Computed values

* TiB2 (P6/mmm), dissolved Si, rich limits set by the pure elements or spontaneous vacancies, ignoring other compounds: DFT (r2SCAN) (remark: this method missed its lab check; may not be converged with the cell's size; this route is in doubt) equilibrium activation energy for diffusion by the Ti vacancy mechanism, relative to its most stable site (Ti-rich limit) 14.16 eV, Q (V_Ti mechanism, equilibrium, B-rich, from the most stable site) 5.92 eV
* NTi2 (P42/mnm), Al dissolved, rich limits set by the pure elements or spontaneous vacancies, ignoring other compounds: RPBE on r²SCAN geometries (remark: the same calculation in r2SCAN missed its lab check) equilibrium activation energy for diffusion by the Ti vacancy mechanism, relative to its most stable site (Ti-rich limit) 5.43 eV, Q (V_Ti mechanism, equilibrium, N-rich, from the most stable site) 3.66 eV